Relaxed structures from a DFT study of interstitial C at the coincidence interface of Si-terminated CoSi2(111) with N-terminated WC-type TaN(0001)

They can include metastable forms and reference structures, such as a clean host or a free molecule. Learned potentials proposed many of the starting structures, and made any amorphous part.

A slab (Co35N48Si70Ta36), relaxed in r2SCAN with the first 45 atoms held:
189
Lattice="9.3964 3.255 0 -7.5171 6.51 0 0 0 36.38" pbc="T T F"
Ta 7.834 2.741 13.385
Ta 1.243 6.477 13.397
Ta -1.62 7.061 13.447
Ta -4.402 7.584 13.423
Ta 0.34 1.654 13.502
Ta 5.021 3.206 13.506
Ta 2.19 3.766 13.502
Ta -0.641 4.386 13.514
Ta -3.502 4.877 13.504
Ta 6.88 5.431 13.491
Ta 4.037 5.917 13.502
Ta 3.084 8.672 13.487
N -1.221 1.073 14.719
N 1.466 8.096 14.665
N -2.223 3.815 14.759
N 5.325 4.849 14.752
N -0.349 6.086 14.77
N -5.903 7.038 14.83
N 4.295 7.526 14.759
N -1.121 8.677 14.821
N 3.455 2.626 14.873
N 0.604 3.313 14.901
N 2.375 5.402 14.858
N -3.159 6.54 14.853
Si 0.085 7.573 15.648
Si -4.241 7.507 15.932
Si 1.646 4.193 16.083
Si -0.588 0.895 16.301
Si -2.207 4.074 16.448
Si 5.314 4.475 16.415
Si 3.679 7.435 16.369
Co -2.213 6.383 16.715
Co -6.064 6.495 16.767
Co 6.92 2.899 16.895
Co 3.489 3.047 16.857
Co 1.75 6.306 16.904
Co -0.223 3.015 17.001
Co 5.385 6.49 17.513
Si -0.274 5.268 17.642
Si -4.089 5.486 17.621
Si 1.522 8.485 17.634
Si -2.158 1.924 17.802
Si 5.203 1.877 17.822
Si 1.625 2.029 17.787
Si 3.479 5.184 17.825
N 2.205 5.321 4.442
Ta 2.439 3.915 5.703
Ta 1.513 6.578 5.692
N 1.628 8.403 6.333
N 3.655 2.553 6.35
N 0.809 3.304 6.411
N -0.143 6.041 6.399
N 1.595 0.625 6.561
N -1.169 1.193 6.6
N 5.146 4.894 6.596
N -3.006 6.488 6.598
N 4.252 7.487 6.591
N -1.187 8.645 6.551
N -1.97 3.885 6.701
Ta 0.363 1.762 7.628
Ta 7.857 2.762 7.597
Ta 5.023 3.222 7.612
Ta -0.371 4.429 7.617
Ta -6.284 5.467 7.603
Ta -1.444 6.988 7.604
Ta -4.339 7.583 7.611
Ta -3.491 4.837 7.662
Ta 6.828 5.446 7.663
Ta 3.932 5.925 7.731
N 1.572 8.254 9.138
N -1.252 8.671 9.146
N 1.557 0.563 9.155
N 3.52 2.63 9.159
N 0.533 3.245 9.19
N -2.279 3.772 9.235
N 8.1 4.375 9.176
N 5.301 4.882 9.197
N 2.558 5.435 9.227
N -0.402 5.923 9.172
N -3.163 6.464 9.177
N 4.362 7.581 9.194
Ta 1.246 6.51 10.437
Ta 7.825 2.725 10.547
Ta 2.19 3.792 10.47
Ta 0.295 1.641 10.582
Ta 5 3.236 10.581
Ta -0.667 4.331 10.578
Ta -3.479 4.87 10.612
Ta 6.862 5.423 10.614
Ta 4.052 5.957 10.62
Ta -1.584 7.038 10.559
Ta -4.393 7.589 10.564
Ta 3.107 8.69 10.57
N 1.548 8.124 11.944
N 1.538 0.539 12.014
N -1.248 1.108 12.008
N 3.436 2.711 12.001
N 0.621 3.272 12.018
N 2.476 5.396 11.979
N -0.331 5.974 11.973
N -3.153 6.497 12.008
N 4.342 7.585 12.045
N -1.264 8.671 11.987
N -2.214 3.809 12.051
N 5.308 4.86 12.05
Si -2.169 6.251 19.149
Si 3.427 3.01 19.249
Si 7.142 2.967 19.21
Si -6 6.288 19.152
Si 1.558 6.269 19.192
Si -0.305 3.005 19.266
Si 5.275 6.144 19.614
Co -4.085 5.129 19.862
Co 1.534 8.437 19.933
Co 1.572 1.893 20.031
Co 5.275 1.871 20.041
Co -0.325 5.186 19.956
Co 3.374 5.134 20.096
Co 7.21 5.125 20.057
Si -0.301 0.81 20.794
Si -2.177 4.09 20.782
Si 1.504 4.059 20.815
Si -4.1 7.282 20.79
Si -0.33 7.335 20.778
Si 3.384 7.359 20.783
Si 5.299 4.007 20.852
Si 1.546 1.891 22.336
Si 5.299 1.88 22.346
Si -4.093 5.144 22.258
Si -0.334 5.161 22.3
Si 1.54 8.413 22.287
Si 3.409 5.14 22.378
Si 7.179 5.139 22.36
Co -0.337 0.802 23.086
Co -2.219 4.072 23.066
Co 1.525 4.06 23.105
Co 5.294 4.054 23.122
Co -4.097 7.289 23.077
Co -0.324 7.322 23.075
Co 3.424 7.334 23.068
Si -0.35 2.974 23.848
Si -5.981 6.231 23.846
Si -2.207 6.231 23.835
Si 1.546 6.238 23.845
Si 5.299 6.239 23.839
Si 3.409 2.956 23.852
Si 7.183 2.971 23.854
Si -0.339 0.801 25.392
Si -2.215 4.057 25.381
Si 1.54 4.054 25.402
Si 5.3 4.051 25.414
Si -4.095 7.31 25.387
Si -0.333 7.312 25.384
Si 3.421 7.315 25.382
Co -0.34 2.969 26.148
Co -5.975 6.227 26.146
Co -2.212 6.226 26.138
Co 1.545 6.227 26.145
Co 5.301 6.227 26.144
Co 3.417 2.965 26.153
Co 7.183 2.966 26.154
Si 1.54 1.882 26.939
Si 5.302 1.881 26.936
Si -4.092 5.14 26.922
Si -0.335 5.138 26.93
Si 3.422 5.138 26.931
Si 7.181 5.137 26.93
Si 1.547 8.392 26.935
Si -2.215 6.224 28.445
Si 1.544 6.223 28.449
Si -0.338 2.969 28.451
Si 3.42 2.967 28.453
Si 7.181 2.968 28.455
Si -5.976 6.225 28.45
Si 5.3 6.224 28.45
Co 1.54 1.882 29.225
Co 5.302 1.88 29.223
Co -4.094 5.139 29.207
Co -0.336 5.139 29.217
Co 3.424 5.137 29.218
Co 7.179 5.138 29.216
Co 1.544 8.391 29.221
Si -0.339 0.797 29.877
Si -2.215 4.054 29.866
Si 1.543 4.053 29.875
Si 5.301 4.05 29.874
Si -4.095 7.307 29.873
Si -0.336 7.307 29.875
Si 3.424 7.307 29.869

A slab (CCo35N48Si70Ta36), relaxed in r2SCAN with the first 45 atoms held:
190
Lattice="9.3964 3.255 0 -7.5171 6.51 0 0 0 36.38" pbc="T T F"
Ta 7.834 2.741 13.385
Ta 1.243 6.477 13.397
Ta -1.62 7.061 13.447
Ta -4.402 7.584 13.423
Ta 0.34 1.654 13.502
Ta 5.021 3.206 13.506
Ta 2.19 3.766 13.502
Ta -0.641 4.386 13.514
Ta -3.502 4.877 13.504
Ta 6.88 5.431 13.491
Ta 4.037 5.917 13.502
Ta 3.084 8.672 13.487
N -1.221 1.073 14.719
N 1.466 8.096 14.665
N -2.223 3.815 14.759
N 5.325 4.849 14.752
N -0.349 6.086 14.77
N -5.903 7.038 14.83
N 4.295 7.526 14.759
N -1.121 8.677 14.821
N 3.455 2.626 14.873
N 0.604 3.313 14.901
N 2.375 5.402 14.858
N -3.159 6.54 14.853
Si 0.085 7.573 15.648
Si -4.241 7.507 15.932
Si 1.646 4.193 16.083
Si -0.588 0.895 16.301
Si -2.207 4.074 16.448
Si 5.314 4.475 16.415
Si 3.679 7.435 16.369
Co -2.213 6.383 16.715
Co -6.064 6.495 16.767
Co 6.92 2.899 16.895
Co 3.489 3.047 16.857
Co 1.75 6.306 16.904
Co -0.223 3.015 17.001
Co 5.385 6.49 17.513
Si -0.274 5.268 17.642
Si -4.089 5.486 17.621
Si 1.522 8.485 17.634
Si -2.158 1.924 17.802
Si 5.203 1.877 17.822
Si 1.625 2.029 17.787
Si 3.479 5.184 17.825
N 1.542 0.548 6.513
N 6.242 2.172 6.504
N 3.427 2.716 6.516
N 0.609 3.262 6.521
N -2.211 3.803 6.524
N 8.124 4.349 6.513
N 5.307 4.887 6.523
N 2.492 5.427 6.514
N -0.333 5.969 6.507
N -3.156 6.51 6.512
N 4.364 7.598 6.519
N 1.545 8.142 6.5
Ta 3.112 1.078 7.578
Ta 0.295 1.626 7.587
Ta 7.812 2.709 7.564
Ta 4.995 3.249 7.584
Ta 2.177 3.792 7.588
Ta -0.644 4.336 7.591
Ta -3.465 4.875 7.592
Ta 6.874 5.423 7.594
Ta 4.058 5.961 7.593
Ta 1.237 6.503 7.567
Ta -1.587 7.045 7.571
Ta 3.113 8.674 7.578
N 1.546 0.539 9.144
N 6.243 2.166 9.133
N 3.429 2.708 9.148
N 8.127 4.347 9.144
N 2.493 5.413 9.145
N -0.334 5.957 9.137
N -3.154 6.499 9.143
N 1.551 8.132 9.128
N 0.609 3.253 9.154
N -2.212 3.794 9.157
N 5.308 4.878 9.156
N 4.368 7.585 9.152
Ta 7.815 2.714 10.536
Ta 1.236 6.502 10.54
Ta -1.587 7.046 10.549
Ta 3.113 1.078 10.553
Ta 0.297 1.63 10.57
Ta 4.996 3.251 10.568
Ta 2.177 3.79 10.571
Ta -0.647 4.337 10.576
Ta -3.468 4.873 10.576
Ta 6.873 5.427 10.578
Ta 4.056 5.958 10.577
Ta 3.114 8.674 10.558
N 1.54 0.534 12.001
N -1.255 1.105 11.991
N 6.249 2.165 11.976
N 3.439 2.707 12.006
N 0.612 3.267 12.024
N -2.214 3.808 12.03
N 5.311 4.867 12.024
N 2.49 5.401 11.996
N -0.342 5.971 11.979
N -3.158 6.495 11.992
N 4.35 7.582 12.02
N 1.55 8.13 11.952
Si -2.167 6.249 19.149
Si 7.145 2.963 19.212
Si -5.998 6.287 19.155
Si 1.565 6.268 19.194
Si -0.303 3.003 19.268
Si 3.428 3.006 19.254
Si 5.279 6.142 19.615
Co -4.085 5.128 19.852
Co 1.535 8.437 19.936
Co 1.571 1.89 20.035
Co 5.277 1.866 20.041
Co -0.318 5.188 19.951
Co 3.379 5.13 20.096
Co 7.215 5.117 20.058
Si -0.299 0.807 20.812
Si -2.174 4.089 20.76
Si 1.508 4.057 20.824
Si -4.101 7.278 20.796
Si -0.327 7.335 20.784
Si 3.387 7.356 20.789
Si 5.303 4.003 20.857
Si -4.093 5.142 22.243
Si 1.552 1.887 22.34
Si 5.297 1.88 22.348
Si -0.328 5.159 22.289
Si 1.543 8.409 22.295
Si 3.406 5.136 22.376
Si 7.19 5.127 22.36
Co -2.209 4.069 23.026
Co -0.324 0.799 23.118
Co 1.524 4.057 23.125
Co 5.295 4.052 23.134
Co -4.098 7.285 23.089
Co -0.328 7.319 23.087
Co 3.431 7.33 23.074
Si -2.206 6.23 23.846
Si 5.306 6.233 23.847
Si -0.342 2.967 23.874
Si 3.413 2.956 23.861
Si 7.186 2.967 23.88
Si -5.976 6.224 23.889
Si 1.55 6.241 23.859
Si -2.196 4.047 25.256
Si -0.332 0.791 25.419
Si 1.532 4.053 25.412
Si 5.3 4.055 25.416
Si -4.082 7.334 25.376
Si -0.336 7.301 25.389
Si 3.424 7.308 25.36
Co 7.174 2.934 26.187
Co -0.376 2.986 26.218
Co 3.412 2.975 26.176
Co -5.964 6.226 26.228
Co -2.211 6.183 26.18
Co 1.573 6.245 26.17
Co 5.35 6.246 26.177
Si -4.125 5.159 26.749
Si 5.287 1.896 26.949
Si 7.192 5.037 26.93
Si -0.252 5.181 26.921
Si 3.422 5.152 26.927
Si 1.539 1.911 26.966
Si 1.522 8.388 26.973
Co -2.261 4.077 27.639
Si 5.253 6.131 28.439
Si -2.154 6.327 28.439
Si -0.215 2.911 28.539
Si 7.155 2.979 28.523
Si 3.41 3.08 28.475
Si 1.468 6.215 28.5
Si -6.06 6.271 28.468
Co -2.236 2.01 29.215
Co -0.479 5.088 29.21
Co 3.412 5.275 29.247
Co 1.663 1.826 29.288
Co 5.207 1.848 29.286
Co 1.572 8.404 29.289
Si -0.379 0.833 29.925
Si 1.533 4.087 29.923
Si 5.303 4.053 29.917
Si -0.331 7.309 29.919
Si -2.52 4.22 30.011
Si -4.113 7.04 30.01
Si 3.586 7.458 29.992
C -4.188 5.163 30.188

A slab (Co35N48Si70Ta36), relaxed in r2SCAN with the first 45 atoms held:
189
Lattice="9.3964 3.255 0 -7.5171 6.51 0 0 0 36.38" pbc="T T F"
Ta 7.834 2.741 13.385
Ta 1.243 6.477 13.397
Ta -1.62 7.061 13.447
Ta -4.402 7.584 13.423
Ta 0.34 1.654 13.502
Ta 5.021 3.206 13.506
Ta 2.19 3.766 13.502
Ta -0.641 4.386 13.514
Ta -3.502 4.877 13.504
Ta 6.88 5.431 13.491
Ta 4.037 5.917 13.502
Ta 3.084 8.672 13.487
N -1.221 1.073 14.719
N 1.466 8.096 14.665
N -2.223 3.815 14.759
N 5.325 4.849 14.752
N -0.349 6.086 14.77
N -5.903 7.038 14.83
N 4.295 7.526 14.759
N -1.121 8.677 14.821
N 3.455 2.626 14.873
N 0.604 3.313 14.901
N 2.375 5.402 14.858
N -3.159 6.54 14.853
Si 0.085 7.573 15.648
Si -4.241 7.507 15.932
Si 1.646 4.193 16.083
Si -0.588 0.895 16.301
Si -2.207 4.074 16.448
Si 5.314 4.475 16.415
Si 3.679 7.435 16.369
Co -2.213 6.383 16.715
Co -6.064 6.495 16.767
Co 6.92 2.899 16.895
Co 3.489 3.047 16.857
Co 1.75 6.306 16.904
Co -0.223 3.015 17.001
Co 5.385 6.49 17.513
Si -0.274 5.268 17.642
Si -4.089 5.486 17.621
Si 1.522 8.485 17.634
Si -2.158 1.924 17.802
Si 5.203 1.877 17.822
Si 1.625 2.029 17.787
Si 3.479 5.184 17.825
N 1.542 0.548 6.513
N 6.242 2.172 6.504
N 3.427 2.716 6.516
N 0.609 3.262 6.521
N -2.211 3.803 6.524
N 8.124 4.349 6.513
N 5.307 4.887 6.523
N 2.492 5.427 6.514
N -0.333 5.969 6.507
N -3.156 6.51 6.512
N 4.364 7.598 6.519
N 1.545 8.142 6.5
Ta 3.112 1.078 7.578
Ta 0.295 1.626 7.587
Ta 7.812 2.709 7.564
Ta 4.995 3.249 7.584
Ta 2.177 3.792 7.588
Ta -0.644 4.336 7.591
Ta -3.465 4.875 7.592
Ta 6.874 5.423 7.594
Ta 4.058 5.961 7.593
Ta 1.237 6.503 7.567
Ta -1.587 7.045 7.571
Ta 3.113 8.674 7.578
N 1.546 0.539 9.144
N 6.243 2.166 9.133
N 3.429 2.708 9.148
N 8.127 4.347 9.144
N 2.493 5.413 9.145
N -0.334 5.957 9.137
N -3.154 6.499 9.143
N 1.551 8.132 9.128
N 0.609 3.253 9.154
N -2.212 3.794 9.157
N 5.308 4.878 9.156
N 4.368 7.585 9.152
Ta 7.815 2.714 10.536
Ta 1.236 6.502 10.54
Ta -1.587 7.046 10.549
Ta 3.113 1.078 10.553
Ta 0.297 1.63 10.57
Ta 4.996 3.251 10.568
Ta 2.177 3.79 10.571
Ta -0.647 4.337 10.576
Ta -3.468 4.873 10.576
Ta 6.873 5.427 10.578
Ta 4.056 5.958 10.577
Ta 3.114 8.674 10.558
N 1.54 0.534 12.001
N -1.255 1.105 11.991
N 6.249 2.165 11.976
N 3.439 2.707 12.006
N 0.612 3.267 12.024
N -2.214 3.808 12.03
N 5.311 4.867 12.024
N 2.49 5.401 11.996
N -0.342 5.971 11.979
N -3.158 6.495 11.992
N 4.35 7.582 12.02
N 1.55 8.13 11.952
Si -2.171 6.251 19.15
Si 7.14 2.966 19.211
Si -6.003 6.289 19.153
Si 1.56 6.271 19.194
Si -0.305 3.004 19.267
Si 3.426 3.009 19.253
Si 5.273 6.144 19.614
Co -4.091 5.131 19.855
Co 1.531 8.44 19.935
Co 1.57 1.893 20.033
Co 5.274 1.869 20.041
Co -0.322 5.189 19.952
Co 3.374 5.133 20.096
Co 7.21 5.122 20.056
Si -0.302 0.81 20.804
Si -2.179 4.093 20.757
Si 1.504 4.059 20.818
Si -4.103 7.281 20.793
Si -0.331 7.337 20.782
Si 3.382 7.36 20.785
Si 5.298 4.007 20.856
Si -4.098 5.145 22.246
Si 1.551 1.887 22.337
Si 5.293 1.886 22.348
Si -0.336 5.159 22.292
Si 1.538 8.41 22.293
Si 3.399 5.136 22.377
Si 7.18 5.134 22.358
Co -2.222 4.073 23.024
Co -0.332 0.805 23.105
Co 1.518 4.055 23.116
Co 5.289 4.06 23.135
Co -4.096 7.286 23.087
Co -0.336 7.318 23.085
Co 3.428 7.331 23.071
Si 1.545 6.239 23.848
Si -0.353 2.975 23.865
Si 3.408 2.957 23.858
Si 7.182 2.97 23.856
Si -5.981 6.23 23.868
Si -2.211 6.231 23.856
Si 5.298 6.238 23.862
Si -2.224 4.057 25.267
Si -0.345 0.809 25.406
Si 1.529 4.049 25.405
Si 5.288 4.07 25.418
Si -4.082 7.318 25.38
Si -0.343 7.289 25.39
Si 3.438 7.326 25.367
Co 7.169 2.933 26.147
Co 1.585 6.242 26.145
Co -0.409 3.007 26.203
Co 3.408 2.967 26.164
Co -2.227 6.163 26.196
Co -5.983 6.252 26.182
Co 5.343 6.272 26.203
Si 1.517 1.907 26.945
Si 5.297 1.871 26.931
Si 7.166 5.042 26.907
Si 3.434 5.138 26.936
Si -4.165 5.184 26.882
Si -0.25 5.194 26.904
Si 1.536 8.404 26.938
Co -2.28 4.098 27.727
Si -0.262 2.927 28.499
Si 3.423 2.977 28.465
Si 7.179 2.979 28.463
Si -5.907 6.195 28.497
Si 1.539 6.227 28.459
Si 5.23 6.21 28.493
Si -2.223 6.281 28.496
Co 5.316 1.859 29.245
Co -0.388 5.126 29.181
Co 7.137 5.21 29.183
Co 1.567 8.429 29.236
Co 1.564 1.843 29.25
Co 3.424 5.155 29.252
Si -0.388 0.83 29.85
Si 1.539 4.049 29.872
Si 5.306 4.014 29.867
Si -0.282 7.322 29.851
Si 3.333 7.287 29.884
Si -4.088 7.385 29.902
Si -1.984 3.93 30.173

A slab (Co35N48Si70Ta36), relaxed in r2SCAN with the first 45 atoms held:
189
Lattice="9.3964 3.255 0 -7.5171 6.51 0 0 0 36.38" pbc="T T F"
Ta 7.834 2.741 13.385
Ta 1.243 6.477 13.397
Ta -1.62 7.061 13.447
Ta -4.402 7.584 13.423
Ta 0.34 1.654 13.502
Ta 5.021 3.206 13.506
Ta 2.19 3.766 13.502
Ta -0.641 4.386 13.514
Ta -3.502 4.877 13.504
Ta 6.88 5.431 13.491
Ta 4.037 5.917 13.502
Ta 3.084 8.672 13.487
N -1.221 1.073 14.719
N 1.466 8.096 14.665
N -2.223 3.815 14.759
N 5.325 4.849 14.752
N -0.349 6.086 14.77
N -5.903 7.038 14.83
N 4.295 7.526 14.759
N -1.121 8.677 14.821
N 3.455 2.626 14.873
N 0.604 3.313 14.901
N 2.375 5.402 14.858
N -3.159 6.54 14.853
Si 0.085 7.573 15.648
Si -4.241 7.507 15.932
Si 1.646 4.193 16.083
Si -0.588 0.895 16.301
Si -2.207 4.074 16.448
Si 5.314 4.475 16.415
Si 3.679 7.435 16.369
Co -2.213 6.383 16.715
Co -6.064 6.495 16.767
Co 6.92 2.899 16.895
Co 3.489 3.047 16.857
Co 1.75 6.306 16.904
Co -0.223 3.015 17.001
Co 5.385 6.49 17.513
Si -0.274 5.268 17.642
Si -4.089 5.486 17.621
Si 1.522 8.485 17.634
Si -2.158 1.924 17.802
Si 5.203 1.877 17.822
Si 1.625 2.029 17.787
Si 3.479 5.184 17.825
N 1.542 0.548 6.513
N 6.242 2.172 6.504
N 3.427 2.716 6.516
N 0.609 3.262 6.521
N -2.211 3.803 6.524
N 8.124 4.349 6.513
N 5.307 4.887 6.523
N 2.492 5.427 6.514
N -0.333 5.969 6.507
N -3.156 6.51 6.512
N 4.364 7.598 6.52
N 1.545 8.142 6.5
Ta 3.112 1.078 7.578
Ta 0.295 1.626 7.587
Ta 7.812 2.709 7.565
Ta 4.995 3.249 7.584
Ta 2.177 3.792 7.588
Ta -0.644 4.336 7.591
Ta -3.465 4.875 7.592
Ta 6.874 5.423 7.594
Ta 4.058 5.961 7.593
Ta 1.237 6.503 7.567
Ta -1.587 7.045 7.571
Ta 3.113 8.674 7.578
N 1.546 0.539 9.144
N 6.243 2.166 9.133
N 3.429 2.708 9.148
N 8.127 4.347 9.144
N 2.493 5.413 9.145
N -0.334 5.957 9.137
N -3.154 6.499 9.143
N 1.551 8.132 9.128
N 0.609 3.253 9.154
N -2.212 3.794 9.157
N 5.308 4.878 9.156
N 4.368 7.585 9.152
Ta 7.815 2.714 10.536
Ta 1.236 6.502 10.54
Ta -1.587 7.046 10.549
Ta 3.113 1.078 10.553
Ta 0.297 1.63 10.57
Ta 4.996 3.251 10.568
Ta 2.177 3.79 10.571
Ta -0.647 4.337 10.576
Ta -3.468 4.873 10.576
Ta 6.873 5.427 10.578
Ta 4.056 5.958 10.577
Ta 3.114 8.673 10.558
N 1.54 0.534 12.001
N -1.255 1.105 11.991
N 6.249 2.165 11.976
N 3.439 2.707 12.006
N 0.612 3.267 12.024
N -2.214 3.808 12.03
N 5.311 4.867 12.024
N 2.49 5.401 11.996
N -0.342 5.971 11.979
N -3.158 6.495 11.992
N 4.35 7.582 12.02
N 1.55 8.13 11.952
Si 7.142 2.965 19.21
Si -2.169 6.25 19.151
Si -5.999 6.286 19.153
Si 1.558 6.268 19.195
Si -0.304 3 19.267
Si 3.428 3.01 19.25
Si 5.279 6.144 19.615
Co -4.084 5.128 19.863
Co 1.534 8.438 19.932
Co 1.576 1.889 20.031
Co 5.274 1.869 20.04
Co -0.325 5.181 19.951
Co 3.377 5.136 20.096
Co 7.213 5.121 20.057
Si -0.296 0.81 20.797
Si -2.175 4.088 20.781
Si 1.505 4.056 20.807
Si -4.099 7.279 20.796
Si -0.33 7.332 20.773
Si 3.385 7.361 20.785
Si 5.301 4.006 20.851
Si 1.553 1.89 22.337
Si 5.301 1.878 22.345
Si -4.095 5.14 22.261
Si -0.332 5.16 22.293
Si 1.54 8.415 22.287
Si 3.419 5.14 22.379
Si 7.18 5.139 22.359
Co -0.333 0.806 23.092
Co 5.299 4.05 23.123
Co -2.216 4.071 23.063
Co 1.535 4.064 23.094
Co -4.092 7.286 23.087
Co -0.322 7.321 23.068
Co 3.418 7.333 23.073
Si -0.343 2.978 23.845
Si -2.204 6.228 23.848
Si 5.299 6.24 23.846
Si 3.416 2.956 23.861
Si 7.191 2.969 23.858
Si -5.978 6.232 23.855
Si 1.546 6.238 23.855
Si -0.331 0.812 25.397
Si 1.55 4.044 25.374
Si -2.22 4.062 25.365
Si 5.312 4.058 25.412
Si -4.079 7.313 25.399
Si -0.334 7.32 25.36
Si 3.412 7.311 25.382
Co -0.338 2.983 26.145
Co 5.305 6.238 26.149
Co 3.422 2.976 26.17
Co 7.191 2.957 26.165
Co -5.966 6.229 26.152
Co -2.198 6.226 26.161
Co 1.514 6.204 26.177
Si 1.544 1.886 26.934
Si 5.304 1.89 26.939
Si -0.364 5.12 26.919
Si 3.462 5.129 26.938
Si 7.184 5.132 26.923
Si -4.098 5.153 26.938
Si 1.564 8.428 26.94
Si 1.649 6.271 28.334
Si -0.342 3.025 28.434
Si -2.185 6.207 28.445
Si 5.302 6.245 28.45
Si 3.471 2.985 28.475
Si 7.223 2.974 28.47
Si -5.951 6.268 28.464
Co -2.176 1.919 29.206
Co 1.511 1.993 29.234
Co 3.467 5.142 29.243
Co -4.062 5.194 29.243
Co -2.149 8.322 29.238
Co 1.593 8.407 29.241
Si -0.316 0.798 29.838
Si 5.352 4.028 29.844
Si -2.286 4.027 29.857
Si -4.135 7.377 29.861
Si 3.488 7.332 29.978
Si 1.637 4.025 30.087
Si -0.31 7.406 30.082
Co 1.51 6.201 30.442
